Task: estimate the DD-RSH-CAM result for the Cl interstitial in 2H-WS2 (P6_3/mmc, hexagonal).
Answer: distance from the Cl atom to its nearest neighbour, S (charge +1) 1.91 Å and distance from the Cl atom to its nearest neighbour, S (charge -1) 2.62 Å